When the scheelite-type BiF4Li(112) surface (outermost layer F, subsurface 2 F) is calculated with DFT-r2SCAN, the surface energy γ is 0.46 J/m^2.
We ran DFT-r2SCAN on the O8Sn3Ti(001) surface (space group Immm) (outermost layer 2 O, subsurface TiSn3O4) and found that its surface energy γ is 1.07 J/m^2.
When the (110) surface of EuNiGe2 (space group Cmcm) (ending in Eu over Ge) is calculated with DFT-r2SCAN, the surface energy γ is 1.07 J/m^2.
When the F6NiPdZn(10-10) surface (space group P-31c) (outermost layer a half-occupied layer of Pd2F4, subsurface ZnNiF4) is calculated with r²SCAN+U, the surface energy γ is 0.91 J/m^2.
We ran r²SCAN+rVV10 on the Bi2La6Sb3Se(11-2) surface (space group C2/m) (outermost layer Bi2La6Sb3Se, subsurface Bi2La6Sb3Se) and found that its surface energy γ is 0.65 J/m^2.
When the GaO2Pt(10-11) surface (space group R-3m) (outermost layer a half-occupied layer of Ga, subsurface O) is calculated with DFT-r2SCAN, the surface energy γ is 2.05 J/m^2.
We ran DFT-r2SCAN on the CuMg4O5(110) surface (space group I4/mmm) (outermost layer CuMg4O5, subsurface CuMg4O5) and found that its surface energy γ is 0.94 J/m^2.
When the (110) surface of CoSF (space group P2/m) (ending in F over S) is calculated with DFT-r2SCAN, the surface energy γ is 0.56 J/m^2.
We ran DFT-r2SCAN on the BaCa2Mg9(10-11) surface (space group R-3m) (outermost layer a half-occupied layer of Ba, subsurface Mg) and found that its surface energy γ is 0.72 J/m^2.
When the F7RhSr2(102) surface (space group P21/c) (outermost layer F, subsurface 4 F and SrRh) is calculated with DFT-r2SCAN, the surface energy γ is 0.62 J/m^2.
When the europium(III) tungstate(001) surface (space group C2/c) (outermost layer O, subsurface WO) is calculated with DFT-r2SCAN, the surface energy γ is 0.72 J/m^2.
We ran DFT-r2SCAN on the (001) surface of Ba2V3O9 (space group P21) (ending in O over BaO) and found that its surface energy γ is 0.57 J/m^2.